Calculated properties

When Au5Al6O12 in P-62m is calculated with DFT-r2SCAN, the bulk modulus B is 174 GPa.

We ran DFT-r2SCAN on HfTi2O6 in C2/m, #12 and found that its bulk modulus B is 189 GPa.

When NaZr2NS2 in P-3m1, #164 is calculated with DFT-r2SCAN, the bulk modulus B is 102 GPa.

We ran DFT-r2SCAN on Lu6Zr21C26 in I4mm and found that its bulk modulus B is 201 GPa.

We ran r²SCAN+rVV10 on NaSrAlH2F4 in P3, #143 and found that its bulk modulus B is 43 GPa.

We ran DFT-r2SCAN on Cs2ZrTe3O12 in R-3m, #166 and found that its bulk modulus B is 121 GPa.

When TiTa2Si6 in P6_222, #180 is calculated with r²SCAN+rVV10, the bulk modulus B is 185 GPa.

We ran r²SCAN+rVV10 on Hf3TiGe7TcF32 in P1, #1 and found that its bulk modulus B is 24 GPa.

When NiCoCrNbO6 in R-3 is calculated with r²SCAN+rVV10, the bulk modulus B is 201 GPa.

We ran DFT-r2SCAN on Na13Nb4O17 in P-1, #2 and found that its bulk modulus B is 71 GPa.

When NbMo2Ga2B4 in Immm is calculated with DFT-r2SCAN, the bulk modulus B is 246 GPa.

When TiNi12Zn3 in Im-3m is calculated with DFT-r2SCAN, the bulk modulus B is 198 GPa.

We ran DFT-r2SCAN on PbCu4Au3O12 in Cmmm and found that its bulk modulus B is 165 GPa.

When CsNb5O13 in P2_1/m, #11 is calculated with DFT-r2SCAN, the bulk modulus B is 40 GPa.

We ran DFT (LDA) on RuPt3 in R-3m, #166 and found that its bulk modulus B is 320 GPa.

We ran r²SCAN+U on NiTe2O5 in C2/c, #15 and found that its bulk modulus B is 39 GPa.

When Co5Ge2Sb in I4/mcm, #140 is calculated with DFT-r2SCAN, the bulk modulus B is 144 GPa.

When HoErTaB6 in P6mm, #183 is calculated with r²SCAN+rVV10, the bulk modulus B is 220 GPa.

When Sc3Ni13B2 in P6/mmm, #191 is calculated with DFT-r2SCAN, the bulk modulus B is 184 GPa.

We ran DFT-r2SCAN on Bi6SeO12 in R-3, #148 and found that its bulk modulus B is 77 GPa.

We ran r²SCAN+rVV10 on Sr2Pa2O7 in Fd-3m, #227 and found that its bulk modulus B is 111 GPa.

When HgCdP4 in Pc, #7 is calculated with r²SCAN+rVV10, the bulk modulus B is 64 GPa.

We ran DFT-r2SCAN on NdBeB2ON3 in P31c and found that its bulk modulus B is 210 GPa.

We ran DFT-r2SCAN on Sc4Pd3Sn in Im-3m, #229 and found that its bulk modulus B is 108 GPa.

When Ca3MgSnTe5 in P3m1, #156 is calculated with r²SCAN+rVV10, the bulk modulus B is 44 GPa.

When LiNi8Si8Te8 in R-3m, #166 is calculated with DFT-r2SCAN, the bulk modulus B is 46 GPa.

We ran DFT-r2SCAN on PbO2 in P2/m, #10 and found that its bulk modulus B is 61 GPa. Experiment gives PbO2 (P42/mnm) a bulk modulus of 170 GPa.

When ThNH in P4/nmm, #129 is calculated with DFT-r2SCAN, the bulk modulus B is 95 GPa.

When Cu2IrO3 in C2/m, #12 is calculated with DFT-r2SCAN, the bulk modulus B is 168 GPa.

When BaPdPt2 in Cm is calculated with DFT-r2SCAN, the bulk modulus B is 123 GPa.

When Na4SnS4 in P-421c is calculated with r²SCAN+rVV10, the bulk modulus B is 29 GPa.

When NbFeSb half-Heusler is calculated with DFT-r2SCAN, the bulk modulus B is 179 GPa.